Relaxed structures from a DFT study of Cl on As's site in Al8SbAs7 (F-43m)

They can include metastable forms and reference structures, such as a clean host or a free molecule. Learned potentials proposed many of the starting structures, and made any amorphous part.

A periodic cell (Al32As27ClSb4, charge +1, atomic moments summing to 0.2 μB), relaxed in r2SCAN with forces of up to 0.20 eV/Å left:
64
Lattice="0 11.485 0 -11.485 0 0 0 0 11.485" pbc="T T T"
Sb -5.735 5.73 0.015
Al -4.016 1.176 1.157
Al -1.415 4.328 1.42
Al -7.416 4.369 1.401
Al -10.055 7.195 1.417
Al -7.177 10.057 1.429
Al -10.025 1.497 1.486
Al -4.256 7.259 1.484
Al -1.483 9.974 1.48
As -8.624 0.014 2.846
As -2.863 5.761 2.845
As -0.018 2.885 2.864
As -8.656 5.779 2.903
As -11.463 8.624 2.862
As -5.759 8.622 2.862
As -2.841 11.46 2.887
Cl -5.989 2.999 3.018
Al -1.49 7.266 4.246
Al -4.265 9.986 4.237
Al -1.425 1.442 4.304
Al -7.365 1.455 4.332
Al -10.036 4.266 4.257
Al -7.187 7.203 4.311
Al -10.059 10.063 4.316
Al -4.172 4.462 4.456
Sb -5.736 0.032 5.715
As -0.002 0.016 5.736
As -2.864 2.865 5.745
Sb -0.019 5.767 5.748
As -8.619 8.632 5.736
As -2.88 8.633 5.735
As -8.648 2.914 5.76
As -5.765 5.768 5.75
Al -10.062 1.432 7.178
Al -4.258 1.504 7.243
Al -7.186 4.327 7.186
Al -1.499 4.269 7.243
Al -4.306 7.192 7.169
Al -9.998 7.252 7.236
Al -7.246 10.013 7.226
Al -1.436 10.066 7.164
As -8.616 0.02 8.611
As -2.874 0.01 8.599
As -11.464 2.893 8.592
As -5.758 2.885 8.606
As -8.613 5.759 8.613
As -2.883 5.763 8.611
As -5.743 8.623 8.594
As -0.011 8.63 8.607
Al -7.177 1.443 10.037
Al -1.466 1.5 9.951
Al -10.057 4.332 10.04
Al -4.259 4.257 9.969
Al -7.235 7.244 9.994
Al -1.436 7.186 10.046
Al -9.993 10 9.986
Al -4.307 10.051 10.028
As -2.826 2.911 11.435
Sb -0.009 0.003 11.474
As -8.643 2.854 11.463
As -11.481 5.761 11.475
As -8.608 8.629 11.484
As -2.88 8.622 11.468
As -5.757 11.472 11.454

A periodic cell (Al32As27ClSb4), relaxed in r2SCAN with forces of up to 0.21 eV/Å left:
64
Lattice="0 11.485 0 -11.485 0 0 0 0 11.485" pbc="T T T"
As -5.716 0.035 0.033
Sb -5.925 5.469 0.258
Al -3.972 1.277 1.278
Al -10.072 1.415 1.418
Al -1.353 4.323 1.415
Al -10.03 7.184 1.425
Al -7.176 10.051 1.442
Al -4.331 7.15 1.471
Al -1.49 9.888 1.475
Al -7.54 3.835 1.885
As -2.775 5.801 2.827
As -8.669 11.457 2.812
Cl -4.796 2.825 2.944
As -11.46 2.868 2.862
As -8.684 5.769 2.92
As -11.446 8.604 2.871
As -5.743 8.608 2.864
As -2.768 11.413 2.893
Al -7.477 1.893 3.837
Al -1.361 1.42 4.317
Al -10.07 4.311 4.315
Al -7.173 7.162 4.291
Al -1.495 7.314 4.261
Al -10.027 10.043 4.304
Al -4.321 10.054 4.254
Al -3.976 4.439 4.44
Sb -5.901 0.228 5.496
As -5.708 5.699 5.693
As -8.585 8.61 5.732
As -2.926 8.663 5.743
As -2.764 2.844 5.811
As -8.67 2.922 5.761
Sb -0.079 5.798 5.804
As -11.45 11.463 5.755
Al -10.026 1.426 7.175
Al -4.323 1.48 7.156
Al -7.17 4.292 7.159
Al -9.97 7.25 7.241
Al -4.319 7.176 7.179
Al -7.193 10.065 7.151
Al -1.442 10.054 7.167
Al -1.489 4.262 7.331
As -11.445 2.864 8.61
As -5.743 2.869 8.607
As -8.585 5.736 8.601
As -5.765 8.602 8.617
As -0.009 8.612 8.605
As -8.582 11.483 8.607
As -2.93 11.479 8.554
As -2.929 5.745 8.667
Al -1.495 1.475 9.901
Al -10.035 4.309 10.032
Al -1.443 7.174 10.048
Al -9.97 9.977 9.967
Al -4.318 10.039 10.042
Al -7.174 1.444 10.052
Al -4.33 4.262 10.063
Al -7.2 7.132 10.079
As -8.692 2.81 11.439
As -2.777 2.909 11.421
Sb -0.084 11.412 11.416
As -11.447 5.766 11.455
As -8.584 8.612 11.475
As -2.93 8.552 11.478

A periodic cell (Al32As27ClSb4, charge -1, atomic moments summing to 0.3 μB), relaxed in r2SCAN with forces of up to 0.17 eV/Å left:
64
Lattice="0 11.485 0 -11.485 0 0 0 0 11.485" pbc="T T T"
Sb -5.91 5.49 0.248
Al -3.678 0.828 0.831
Al -10.067 1.427 1.43
Al -1.395 4.324 1.432
Al -10.036 7.162 1.428
Al -7.211 10.04 1.431
Al -4.316 7.156 1.479
Al -1.511 9.925 1.484
Al -7.464 3.819 1.896
As -8.672 11.46 2.823
As -11.478 2.873 2.869
As -8.663 5.752 2.912
As -2.773 5.829 2.861
As -11.438 8.615 2.858
As -5.759 8.612 2.858
As -2.79 11.433 2.92
Cl -4.769 2.924 2.989
Al -7.436 1.885 3.831
Al -4.325 10.054 4.247
Al -1.399 1.441 4.33
Al -10.067 4.308 4.307
Al -7.182 7.164 4.296
Al -1.48 7.335 4.264
Al -10.037 10.048 4.306
Al -4.027 4.431 4.427
Sb -5.89 0.238 5.496
As -8.662 2.915 5.745
As -5.722 5.714 5.707
As -8.589 8.621 5.736
As -2.93 8.664 5.742
As -11.466 11.475 5.745
As -2.767 2.881 5.831
Sb -0.067 5.805 5.802
Al -7.184 10.067 7.149
Al -10.035 1.432 7.156
Al -4.314 1.494 7.157
Al -7.186 4.3 7.158
Al -4.325 7.176 7.174
Al -9.974 7.26 7.249
Al -1.456 10.067 7.163
Al -1.476 4.273 7.343
As -2.93 0.006 8.55
As -11.438 2.859 8.615
As -5.766 2.866 8.605
As -8.594 5.743 8.61
As -5.744 8.61 8.614
As -0.028 8.614 8.609
As -8.611 11.476 8.58
As -2.933 5.747 8.664
Al -1.511 1.488 9.924
Al -7.224 1.436 10.033
Al -10.04 4.309 10.045
Al -9.983 9.978 9.97
Al -4.337 4.256 10.056
Al -7.193 7.144 10.071
Al -1.457 7.167 10.063
Al -4.314 10.073 10.069
As -2.801 2.925 11.423
Sb -0.072 11.427 11.425
As -8.682 2.826 11.457
As -11.466 5.75 11.466
As -8.608 8.592 11.469
As -2.928 8.559 11.483
As -5.819 11.481 11.461

A periodic cell (Al32As27ClSb4, charge +1, atomic moments summing to 0.3 μB), relaxed in r2SCAN with forces of up to 0.13 eV/Å left:
64
Lattice="0 11.485 0 -11.485 0 0 0 0 11.485" pbc="T T T"
As -5.722 0.024 0.029
As -8.589 8.616 0.004
As -2.906 8.568 -0.001
Sb -5.847 5.585 0.156
Al -4.052 1.298 1.314
Al -1.37 4.314 1.427
Al -10.051 7.199 1.426
Al -7.157 10.039 1.437
Al -10.048 1.45 1.462
Al -4.296 7.189 1.49
Al -1.498 9.929 1.484
Al -7.505 4.114 1.628
As -2.806 5.771 2.841
As -8.65 11.452 2.818
Cl -5.176 2.81 2.931
As -11.47 2.867 2.875
As -8.682 5.788 2.934
As -11.469 8.613 2.878
As -5.741 8.607 2.876
As -2.81 11.441 2.907
Al -7.432 1.594 4.148
Al -1.378 1.42 4.321
Al -10.048 4.28 4.292
Al -7.167 7.178 4.312
Al -1.489 7.279 4.272
Al -10.04 10.032 4.325
Al -4.289 10.013 4.262
Al -4.051 4.429 4.444
Sb -5.825 0.109 5.636
As -5.723 5.713 5.717
As -8.594 8.605 5.747
As -2.81 2.834 5.784
As -8.65 2.923 5.775
Sb -0.046 5.768 5.789
As -2.9 8.642 5.754
As -11.456 11.471 5.755
Al -10.041 1.416 7.194
Al -4.288 1.48 7.216
Al -7.157 4.305 7.188
Al -9.981 7.238 7.248
Al -4.305 7.172 7.186
Al -7.218 10.011 7.216
Al -1.429 10.05 7.177
Al -1.498 4.256 7.297
As -11.469 2.864 8.613
As -5.742 2.866 8.62
As -8.59 5.737 8.611
As -5.744 8.598 8.628
As -0.004 8.611 8.616
As -8.594 11.479 8.621
As -2.899 11.472 8.585
As -2.906 5.742 8.659
Al -1.489 1.471 9.947
Al -7.166 1.429 10.05
Al -10.051 4.316 10.029
Al -4.296 4.251 10.037
Al -7.217 7.18 10.046
Al -9.981 9.979 9.988
Al -1.432 7.17 10.056
Al -4.306 10.04 10.054
As -8.682 2.807 11.438
As -2.806 2.901 11.456
As -11.455 5.754 11.473
Sb -0.046 11.438 11.458

A periodic cell (Al64As55ClSb8, charge +1, atomic moments summing to 0.2 μB), relaxed in r2SCAN:
128
Lattice="-11.485 0 11.485 0 11.485 11.485 -11.485 11.485 0" pbc="T T T"
As -2.874 2.872 0.008
As -8.612 8.615 0.001
As -8.65 11.459 2.836
As -2.873 0.006 2.874
As -5.738 2.871 2.872
As -0.019 2.871 2.87
As -8.609 5.747 2.872
As -2.875 5.736 2.872
As -11.47 8.617 2.865
As -5.748 8.607 2.868
Al -4.312 4.31 4.311
Al -7.175 7.172 4.313
Al -10.061 10.044 4.319
Al -12.922 12.915 4.316
As -8.61 2.872 5.747
As -2.873 2.869 5.738
Sb -11.473 5.747 5.748
As -5.743 5.741 5.741
As -14.353 8.615 5.747
As -8.603 8.62 5.736
As -2.879 8.618 5.75
Sb -17.229 11.483 5.745
As -11.482 11.485 5.741
Sb -0.027 5.754 5.755
As -8.652 14.39 5.768
Al -7.175 4.314 7.169
Al -9.976 7.247 7.244
Al -4.315 7.173 7.174
Al -7.224 10.009 7.219
Al -12.911 10.055 7.175
Al -10.057 12.909 7.183
Al -15.727 12.975 7.233
Al -12.989 15.726 7.245
As -11.471 2.86 8.621
As -5.749 2.867 8.605
As -14.353 5.746 8.615
As -8.605 5.734 8.62
As -2.879 5.747 8.62
As -17.217 8.61 8.614
As -11.485 8.613 8.615
As -5.739 8.611 8.615
As -0.008 8.611 8.613
As -20.096 11.485 8.616
As -14.353 11.477 8.611
As -8.601 11.489 8.606
As -2.878 11.476 8.609
As -11.462 14.36 8.603
As -5.748 14.358 8.624
As -8.614 17.225 8.614
Al -10.065 4.321 10.041
Al -7.226 7.217 10.009
Al -15.783 10.044 10.041
Al -9.975 9.986 9.983
Al -18.649 12.916 10.034
Al -12.947 12.97 9.959
Al -15.737 15.718 9.971
Al -12.913 7.178 10.053
Al -4.317 10.054 10.055
Al -7.177 12.915 10.058
Al -10.044 15.793 10.052
Al -12.919 18.656 10.055
As -14.306 14.372 11.445
As -8.648 2.837 11.459
Sb -17.229 5.745 11.483
As -11.485 5.74 11.485
As -14.354 8.61 11.48
As -8.603 8.606 11.49
As -2.879 8.606 11.48
As -17.227 11.47 11.468
Sb -11.475 11.477 11.477
As -5.742 11.486 11.486
Sb -0.026 11.468 11.471
As -8.61 14.355 11.48
Sb -17.211 17.171 11.535
As -11.476 17.229 11.481
Al -15.544 12.724 12.718
Al -12.926 4.317 12.915
Al -10.062 7.187 12.905
Al -18.651 10.036 12.914
Al -7.178 10.061 12.912
Al -4.314 12.918 12.919
Al -18.897 15.8 12.918
Al -12.88 15.784 12.911
Al -10.044 18.659 12.917
Al -15.729 7.233 12.975
Al -12.945 9.961 12.968
Al -21.524 12.97 12.97
Al -9.982 12.974 12.971
Al -7.234 15.733 12.98
Al -15.748 18.743 12.987
Al -12.992 21.47 12.987
As -14.318 17.249 14.326
As -8.651 5.769 14.387
As -11.465 8.6 14.363
As -5.749 8.626 14.359
As -14.304 11.446 14.375
As -8.611 11.48 14.355
Cl -17.637 14.389 14.388
As -11.474 14.355 14.356
Al -12.991 7.243 15.728
Al -15.737 9.974 15.722
Al -7.235 12.981 15.732
Al -21.524 15.742 15.741
Al -9.98 15.739 15.736
Al -12.953 18.745 15.744
Al -15.728 21.483 15.739
Al -10.045 10.053 15.79
Al -18.902 12.923 15.796
Al -12.877 12.913 15.784
Al -18.657 18.686 15.788
Al -15.516 16.039 16.039
As -8.612 8.612 17.226
Sb -17.217 11.533 17.176
As -11.475 11.479 17.231
As -17.242 17.244 17.243
As -14.313 14.323 17.255
Al -12.918 10.054 18.657
Al -10.044 12.919 18.658
Al -15.747 12.983 18.743
Al -12.949 15.746 18.747
Al -18.659 15.791 18.684
Al -21.478 18.721 18.721
Al -15.781 18.674 18.671
Al -18.716 21.473 18.724
Al -12.992 12.984 21.473
Al -15.73 15.739 21.483
Al -18.72 18.724 21.473
Al -21.477 21.474 21.474

A periodic cell (Al64As55ClSb8, charge +2), relaxed in r2SCAN:
128
Lattice="-11.485 0 11.485 0 11.485 11.485 -11.485 11.485 0" pbc="T T T"
As -2.873 2.87 0.008
As -8.614 8.615 0.003
As -8.64 11.469 2.837
As -2.873 0.007 2.87
As -5.735 2.872 2.871
As -0.026 2.87 2.871
As -8.608 5.75 2.866
As -2.873 5.735 2.873
As -11.471 8.621 2.857
As -5.749 8.59 2.867
Al -4.314 4.309 4.309
Al -7.177 7.162 4.318
Al -10.062 10.044 4.322
Al -12.927 12.912 4.316
As -2.873 2.873 5.735
Sb -11.467 5.745 5.747
As -5.738 5.742 5.743
As -8.604 8.62 5.734
As -2.876 8.618 5.749
As -11.483 11.487 5.74
As -8.609 2.866 5.75
Sb -0.02 5.754 5.756
As -14.353 8.619 5.751
As -8.641 14.391 5.759
Al -7.177 4.317 7.162
Al -9.975 7.245 7.244
Al -4.314 7.173 7.173
Al -7.23 10.003 7.225
Al -12.903 10.053 7.175
Al -10.062 12.906 7.184
Al -15.726 12.972 7.222
Al -12.992 15.73 7.237
As -8.614 0.001 8.616
As -11.472 2.856 8.622
As -5.748 2.866 8.591
As -8.604 5.734 8.619
As -2.876 5.747 8.619
As -14.352 5.751 8.62
As -11.482 8.615 8.614
As -5.736 8.614 8.613
As -0.007 8.611 8.614
As -14.353 11.477 8.609
As -8.604 11.494 8.609
As -2.876 11.479 8.608
As -11.471 14.37 8.606
As -5.749 14.36 8.638
As -8.614 17.225 8.613
Al -10.063 4.321 10.044
Al -7.231 7.226 10.002
Al -15.778 10.022 10.023
Al -9.974 9.984 9.984
Al -18.656 12.928 10.02
Al -12.942 12.961 9.959
Al -15.748 15.723 9.958
Al -12.902 7.176 10.053
Al -4.314 10.054 10.055
Al -7.177 12.91 10.067
Al -10.046 15.796 10.057
Al -12.919 18.658 10.054
As -8.64 2.836 11.469
As -11.483 5.74 11.488
As -14.352 8.608 11.477
As -8.604 8.609 11.494
As -2.877 8.607 11.48
As -17.252 11.453 11.453
Sb -11.468 11.482 11.483
As -5.737 11.484 11.486
Sb -0.02 11.47 11.472
As -14.32 14.384 11.463
As -8.608 14.362 11.478
Sb -17.204 17.193 11.518
As -11.484 17.228 11.484
Sb -5.746 17.225 11.488
Al -15.501 12.626 12.627
Al -12.927 4.315 12.912
Al -10.063 7.184 12.907
Al -18.656 10.02 12.929
Al -7.177 10.066 12.911
Al -4.314 12.919 12.919
Al -18.871 15.802 12.912
Al -12.864 15.781 12.931
Al -10.046 18.655 12.916
Al -15.726 7.223 12.972
Al -12.944 9.959 12.963
Al -21.527 12.973 12.974
Al -9.964 12.971 12.971
Al -7.231 15.73 12.983
Al -15.748 18.753 12.989
Al -12.992 21.475 12.982
As -14.32 17.248 14.329
As -8.641 5.758 14.391
As -11.472 8.606 14.371
As -5.748 8.636 14.361
As -14.321 11.463 14.386
As -8.609 11.477 14.363
Cl -17.527 14.356 14.36
As -11.451 14.356 14.356
Al -12.991 7.235 15.732
Al -15.748 9.956 15.724
Al -7.231 12.983 15.73
Al -21.527 15.738 15.739
Al -9.964 15.742 15.741
Al -15.726 21.49 15.741
Al -10.046 10.056 15.797
Al -18.87 12.911 15.802
Al -12.862 12.93 15.782
Al -18.657 18.693 15.784
Al -12.943 18.754 15.752
Al -15.504 16.083 16.084
As -8.614 8.612 17.226
Sb -17.202 11.52 17.191
As -11.484 11.482 17.23
Sb -5.747 11.488 17.225
As -14.32 14.327 17.248
As -17.253 17.259 17.26
Al -12.918 10.052 18.661
Al -10.046 12.915 18.656
Al -18.656 15.783 18.693
Al -21.479 18.721 18.723
Al -15.779 18.689 18.69
Al -18.722 21.483 18.715
Al -15.748 12.989 18.755
Al -12.944 15.751 18.755
As -17.239 20.098 20.1
Al -12.992 12.98 21.477
Al -15.726 15.74 21.49
Al -18.722 18.713 21.484
Al -21.479 21.473 21.475

A periodic cell (Al64As55ClSb8), relaxed in r2SCAN:
128
Lattice="-11.485 0 11.485 0 11.485 11.485 -11.485 11.485 0" pbc="T T T"
As -8.706 11.466 2.825
As -0.044 2.87 2.873
As -2.906 5.742 2.872
As -8.627 5.758 2.869
As -11.481 8.64 2.853
As -5.767 8.627 2.87
Al -4.343 4.316 4.317
Al -7.19 7.185 4.31
Al -10.073 10.061 4.309
Al -12.948 12.914 4.314
As -2.907 2.87 5.743
As -5.771 5.746 5.75
As -8.613 8.638 5.731
As -11.51 11.484 5.744
As -8.627 2.868 5.759
Sb -11.462 5.766 5.767
Sb -0.128 5.784 5.788
As -2.962 8.667 5.752
As -8.707 14.402 5.762
Al -7.207 10.093 7.135
Al -7.191 4.308 7.188
Al -4.357 7.19 7.193
Al -12.931 10.049 7.177
Al -10.074 12.919 7.166
Al -15.76 12.976 7.243
Al -9.959 7.259 7.26
Al -13.061 15.737 7.28
As -11.481 2.851 8.644
As -5.767 2.868 8.63
As -8.613 5.732 8.641
As -17.228 8.613 8.615
As -11.499 8.612 8.616
As -5.803 8.614 8.616
As -0.048 8.614 8.616
As -20.103 11.476 8.641
As -14.368 11.479 8.613
As -8.613 11.497 8.588
As -2.962 11.477 8.562
As -11.481 14.375 8.588
As -5.769 14.357 8.601
As -2.96 5.748 8.668
Al -12.929 12.962 9.938
Al -9.958 9.967 9.968
Al -4.356 10.036 10.039
Al -7.191 12.917 10.043
Al -10.053 15.804 10.034
Al -10.071 4.307 10.064
Al -7.206 7.133 10.096
Al -12.932 7.174 10.053
Al -15.802 10.063 10.065
Al -18.681 12.931 10.076
Al -15.827 15.747 10.072
Al -12.957 18.655 10.059
Sb -0.128 11.441 11.444
As -14.261 14.382 11.41
As -8.705 2.822 11.469
As -11.51 5.741 11.486
As -20.104 8.639 11.48
As -14.368 8.611 11.483
As -8.614 8.587 11.497
As -2.96 8.56 11.481
As -17.21 11.535 11.538
Sb -11.461 11.462 11.462
As -5.771 11.479 11.482
As -8.628 14.359 11.47
As -2.905 14.355 11.486
As -11.471 17.248 11.466
Sb -5.774 17.231 11.481
Sb -17.416 16.957 11.758
Al -15.463 12.784 12.785
Al -12.947 4.312 12.916
Al -10.072 7.164 12.921
Al -7.192 10.04 12.919
Al -18.681 10.075 12.934
Al -21.593 12.923 12.925
Al -4.342 12.911 12.913
Al -12.866 15.805 12.907
Al -10.052 18.679 12.909
Al -15.761 7.24 12.978
Al -12.929 9.937 12.965
Al -9.99 12.97 12.971
Al -7.259 15.733 12.98
Al -15.826 18.641 12.967
Al -13.06 21.433 12.976
Al -19.004 15.334 13.38
As -14.26 17.302 14.33
As -8.706 5.76 14.406
As -11.482 8.584 14.377
As -5.768 8.598 14.359
As -14.262 11.408 14.384
As -8.628 11.469 14.36
As -2.906 11.485 14.357
Cl -16.218 14.352 14.359
As -11.474 14.356 14.358
As -5.761 14.356 14.357
Al -19.003 13.377 15.337
Al -13.061 7.278 15.742
Al -15.827 10.07 15.749
Al -7.258 12.978 15.734
Al -9.989 15.743 15.743
Al -15.76 21.469 15.735
Al -10.052 10.031 15.805
Al -12.865 12.904 15.807
Al -21.594 15.787 15.79
Al -18.682 18.637 15.782
Al -12.93 18.774 15.751
Al -15.464 15.927 15.928
Sb -17.412 11.753 16.964
As -11.468 11.465 17.25
Sb -5.771 11.48 17.231
As -17.212 17.173 17.176
As -20.105 20.072 17.236
As -14.369 20.099 17.233
As -14.261 14.328 17.303
Al -15.826 12.966 18.644
Al -18.683 15.779 18.639
Al -15.804 18.647 18.649
Al -12.956 10.057 18.656
Al -10.05 12.908 18.682
Al -21.52 18.72 18.722
Al -18.742 21.466 18.731
Al -12.93 15.748 18.776
As -20.105 17.233 20.074
As -14.37 17.229 20.101
Al -13.061 12.971 21.435
Al -15.761 15.733 21.472
Al -18.743 18.73 21.468
Al -21.519 21.477 21.479

A periodic cell (Al64As55ClSb8, charge +2), relaxed in r2SCAN:
128
Lattice="-11.485 0 11.485 0 11.485 11.485 -11.485 11.485 0" pbc="T T T"
As -2.873 2.871 0.009
Sb -5.744 5.743 0
As -8.647 11.459 2.833
As -2.873 0.008 2.873
As -5.738 2.871 2.871
As -0.02 2.87 2.87
As -8.609 5.748 2.872
As -2.874 5.734 2.871
As -11.473 8.623 2.862
As -5.748 8.601 2.87
Al -4.315 4.309 4.309
Al -7.175 7.168 4.315
Al -10.064 10.043 4.327
Al -12.925 12.915 4.314
Sb -5.743 -0.001 5.742
As -8.609 2.871 5.748
As -2.874 2.869 5.735
As -5.742 5.74 5.74
As -8.602 8.619 5.737
As -11.484 11.488 5.742
Sb -11.467 5.75 5.751
Sb -0.016 5.748 5.75
As -14.352 8.622 5.753
As -2.875 8.611 5.751
Al -7.176 4.318 7.166
Al -9.974 7.25 7.249
Al -4.32 7.171 7.173
Al -7.231 10.004 7.228
Al -12.903 10.057 7.18
Al -10.058 12.905 7.183
Al -15.73 12.977 7.227
Al -12.991 15.728 7.235
As -11.472 2.859 8.625
As -5.75 2.869 8.599
As -8.604 5.735 8.62
As -2.877 5.746 8.615
As -14.353 5.751 8.622
As -17.232 8.618 8.616
As -11.483 8.616 8.618
As -5.738 8.612 8.615
As -0.011 8.609 8.611
As -14.355 11.48 8.61
As -8.602 11.493 8.611
As -2.875 11.473 8.613
As -11.476 14.363 8.607
As -5.744 14.359 8.63
As -8.618 17.221 8.612
Al -10.066 4.328 10.041
Al -7.231 7.226 10.004
Al -15.777 10.031 10.029
Al -9.975 9.986 9.985
Al -18.665 12.924 10.012
Al -12.952 12.962 9.969
Al -15.748 15.728 9.959
Al -12.905 7.181 10.056
Al -4.32 10.056 10.058
Al -7.174 12.914 10.062
Al -10.048 15.789 10.056
Al -12.92 18.657 10.052
As -8.649 2.834 11.459
As -11.487 5.741 11.489
As -14.356 8.61 11.482
As -8.603 8.609 11.494
As -2.877 8.608 11.478
As -17.264 11.454 11.452
Sb -11.471 11.481 11.482
As -5.742 11.487 11.488
Sb -0.022 11.468 11.47
As -14.335 14.384 11.475
As -8.609 14.355 11.48
Sb -17.203 17.19 11.525
As -11.483 17.227 11.48
As -8.623 20.09 11.483
Al -15.56 12.665 12.669
Al -12.926 4.315 12.915
Al -10.061 7.184 12.904
Al -18.665 10.012 12.922
Al -7.176 10.064 12.912
Al -4.315 12.92 12.92
Al -18.872 15.795 12.892
Al -12.864 15.785 12.928
Al -10.051 18.653 12.921
Al -15.73 7.227 12.978
Al -12.951 9.968 12.962
Al -21.529 12.971 12.971
Al -9.974 12.975 12.973
Al -7.235 15.731 12.982
Al -15.749 18.757 12.986
Al -12.994 21.475 12.984
Cl -17.505 14.301 14.297
As -14.319 17.254 14.33
As -11.475 8.605 14.365
As -5.747 8.631 14.359
As -14.332 11.472 14.388
As -8.609 11.48 14.356
As -11.462 14.357 14.359
As -20.114 17.236 14.384
Al -12.99 7.234 15.73
Al -15.745 9.959 15.733
Al -7.234 12.983 15.73
Al -21.519 15.735 15.735
Al -9.973 15.742 15.741
Al -15.727 21.488 15.737
Al -10.046 10.056 15.788
Al -18.863 12.899 15.787
Al -12.863 12.927 15.786
Al -18.655 18.694 15.781
Al -12.94 18.758 15.756
Al -15.47 16.107 16.112
As -8.617 8.61 17.222
Sb -17.203 11.522 17.193
As -11.48 11.478 17.23
As -20.112 14.385 17.235
As -14.315 14.325 17.259
As -17.249 17.26 17.259
Al -12.919 10.052 18.657
Al -10.049 12.923 18.653
Al -18.655 15.783 18.695
Al -21.48 18.72 18.721
Al -15.776 18.695 18.693
Al -18.723 21.478 18.713
Al -15.747 12.982 18.758
Al -12.938 15.756 18.759
As -8.622 11.482 20.092
Al -12.993 12.983 21.477
Al -15.727 15.738 21.488
Al -18.724 18.715 21.477
Al -21.482 21.47 21.471

A periodic cell (Al32As27ClSb4, charge +2), relaxed in r2SCAN with forces of up to 0.15 eV/Å left:
64
Lattice="0 11.485 0 -11.485 0 0 0 0 11.485" pbc="T T T"
Sb -5.696 5.741 0
As -8.605 8.611 0.001
Al -4.163 1.291 1.284
Al -7.384 4.383 1.348
Al -1.403 4.31 1.424
Al -10.06 7.184 1.417
Al -7.172 10.032 1.43
Al -10.018 1.492 1.497
Al -4.244 7.265 1.495
Al -1.484 9.986 1.476
Cl -5.764 2.831 2.85
As -2.846 5.755 2.84
As -8.63 11.466 2.842
As -2.861 -0.001 2.889
As -0.009 2.873 2.869
As -8.628 5.75 2.897
As -11.477 8.617 2.865
As -5.749 8.613 2.869
Al -10.016 4.243 4.248
Al -4.249 9.969 4.241
Al -1.408 1.431 4.307
Al -7.172 7.191 4.306
Al -1.477 7.251 4.262
Al -10.066 10.038 4.324
Al -7.382 1.357 4.373
Al -4.119 4.489 4.479
Sb -5.709 0.002 5.736
As -2.854 2.849 5.748
Sb -11.481 5.745 5.742
As -5.761 5.749 5.749
As -8.608 8.612 5.733
As -2.87 8.617 5.744
As -0.002 11.483 5.741
As -8.625 2.894 5.753
Al -10.064 1.413 7.183
Al -7.17 4.305 7.193
Al -1.477 4.262 7.246
Al -9.986 7.237 7.237
Al -4.3 7.188 7.184
Al -7.242 9.992 7.231
Al -1.428 10.05 7.175
Al -4.251 1.498 7.257
As -8.609 0.003 8.61
As -11.477 2.868 8.611
As -5.748 2.871 8.614
As -8.606 5.736 8.611
As -2.865 5.754 8.609
As -11.482 8.615 8.607
As -5.74 8.616 8.613
As -2.871 11.481 8.608
Al -7.175 1.429 10.031
Al -1.482 1.477 9.981
Al -4.242 4.247 9.961
Al -10.062 4.32 10.038
Al -7.238 7.229 9.992
Al -1.422 7.179 10.046
Al -9.987 9.985 9.986
Al -4.3 10.045 10.042
As -8.633 2.839 11.469
As -2.857 2.895 11.476
As -11.479 5.746 11.478
As -2.866 8.614 11.471
Sb -11.479 11.481 11.48
As -5.763 11.479 11.476

A periodic cell (Al32As27ClSb4, charge +2), relaxed in HSE06:
64
Lattice="0 11.485 0 -11.485 0 0 0 0 11.485" pbc="T T T"
As -11.472 5.74 0.002
Sb -5.716 5.702 0.04
As -8.603 8.602 0.01
Al -4.026 1.153 1.159
Al -7.366 4.306 1.436
Al -1.379 4.299 1.443
Al -10.049 7.172 1.431
Al -7.174 10.019 1.448
Al -10.016 1.47 1.49
Al -4.253 7.251 1.497
Al -1.468 9.959 1.487
As -2.831 5.758 2.84
As -11.472 2.865 2.877
Cl -6.02 2.852 2.887
As -8.629 5.75 2.911
As -11.46 8.608 2.877
As -5.745 8.604 2.878
As -8.631 11.459 2.851
As -2.84 11.46 2.909
Al -7.368 1.418 4.323
Al -1.387 1.432 4.309
Al -10.016 4.252 4.271
Al -7.173 7.19 4.315
Al -1.468 7.257 4.27
Al -10.055 10.038 4.33
Al -4.259 9.963 4.257
Al -4.025 4.583 4.59
Sb -5.72 0.025 5.717
As -8.606 8.61 5.745
As -11.48 11.477 5.75
As -2.839 2.833 5.768
As -8.631 2.891 5.767
As -5.764 5.764 5.782
Sb 0 5.751 5.763
As -2.869 8.615 5.756
Al -10.054 1.411 7.188
Al -7.174 4.293 7.207
Al -4.296 7.193 7.208
Al -7.231 9.999 7.227
Al -1.421 10.044 7.183
Al -4.258 1.485 7.264
Al -1.468 4.255 7.268
Al -9.981 7.235 7.251
As -11.46 2.865 8.619
As -5.745 2.864 8.623
As -8.603 5.731 8.625
As -2.864 5.747 8.626
As -11.482 8.608 8.619
As -5.748 8.606 8.621
As -8.605 11.482 8.617
As -2.869 11.47 8.611
Al -7.173 1.427 10.037
Al -1.467 1.472 9.969
Al -4.253 4.245 9.975
Al -7.228 7.208 10.018
Al -9.981 9.975 9.992
Al -4.296 10.019 10.034
Al -10.049 4.31 10.055
Al -1.417 7.17 10.057
As -8.629 2.831 11.477
As -2.831 2.901 11.468
As -2.865 8.601 11.48
As -5.764 11.444 11.463
Sb 0 11.464 11.476
